Simulation summary

Q: What does r2SCAN+rVV10 give for Cs1 Cu1 O1 (Cmcm)?
A: The crystallographic density Dx is 4.67 g cm⁻³, the E_hull (compound itself excluded from the hull) is -48 meV per atom and the atomisation energy per atom is 3.68 eV atom⁻¹.

Q: What does r2SCAN+rVV10 give for Ba1 F4 La2 O2 (P4/nmm)?
A: The crystallographic density Dx is 5.69 g cm⁻³, the E_hull (compound itself excluded from the hull) is 17 meV per atom and the atomisation energy per atom is 6.41 eV atom⁻¹.

Task: estimate the r²SCAN result for spinel CdAl2S4 (Fd-3m).
Answer: crystallographic density Dx 3.58 g cm⁻³, E_hull (compound itself excluded from the hull) 22 meV per atom and atomisation energy per atom 4.01 eV atom⁻¹
Measurements on it find a density of 3.65 g/cm³ (spinel, high-pressure phase, made at 4.5 GPa and 400 C, X-ray density).

Task: estimate the r²SCAN result for F6 Mg1 Pd1 (R-3).
Answer: crystallographic density Dx 4.24 g cm⁻³, E_hull (compound itself excluded from the hull) -69 meV per atom and atomisation energy per atom 3.74 eV atom⁻¹
As measured, it has a density of 4.21 g/cm³ (LiSbF6 type, X-ray).

Q: What does r2SCAN+rVV10 give for H1 Pb1 Pd3 (Pm-3m)?
A: The crystallographic density Dx is 12.70 g cm⁻³, the E_hull (compound itself excluded from the hull) is 13 meV per atom, the atomisation energy per atom is 4.01 eV atom⁻¹ and the density of states at the Fermi level is 0.60 per eV per atom.

Q: What does PBEsol give for Ir1 P1 Ru1 (Pnma)?
A: The crystallographic density Dx is 13.32 g cm⁻³ and the density of states at the Fermi level is 0.80 per eV per atom.

Task: estimate the r²SCAN result for Ba1 Bi1 F1 Mg3 Pb1 (P4/nmm).
Answer: crystallographic density Dx 5.73 g cm⁻³, E_hull (compound itself excluded from the hull) 18 meV per atom and atomisation energy per atom 3.15 eV atom⁻¹

Task: estimate the r²SCAN result for Pd5 Sr1 (P6/mmm).
Answer: crystallographic density Dx 9.24 g cm⁻³, E_hull (compound itself excluded from the hull) -12 meV per atom, atomisation energy per atom 4.10 eV atom⁻¹ and density of states at the Fermi level 0.87 per eV per atom
Experiment gives it a density of 9.266 g/cm³ (Cu5Ca type).

Q: What does r²SCAN give for Al1 Be3 C3 Sc1 (R3m)?
A: The crystallographic density Dx is 3.10 g cm⁻³, the E_hull (compound itself excluded from the hull) is 45 meV per atom and the atomisation energy per atom is 5.64 eV atom⁻¹.

Q: What does r²SCAN give for LaRhSb (Pnma)?
A: The crystallographic density Dx is 8.56 g cm⁻³, the E_hull (compound itself excluded from the hull) is -12 meV per atom, the atomisation energy per atom is 5.07 eV atom⁻¹ and the density of states at the Fermi level is 0.75 per eV per atom.

Q: What does PBE give for AlB2-type magnesium diboride?
A: The crystallographic density Dx is 2.64 g cm⁻³, the E_hull (compound itself excluded from the hull) is -14 meV per atom, the atomisation energy per atom is 4.80 eV atom⁻¹ and the density of states at the Fermi level is 0.23 per eV per atom.
Measurements on it find a density of 2.57 g/cm³ and a cohesive energy of 323.3 kcal/mol (derived from formation enthalpy at 298 K).

Task: estimate the r²SCAN result for Pa1 Sb1 (Fm-3m).
Answer: crystallographic density Dx 10.01 g cm⁻³, E_hull (compound itself excluded from the hull) 72 meV per atom, atomisation energy per atom 5.01 eV atom⁻¹ and density of states at the Fermi level 1.07 per eV per atom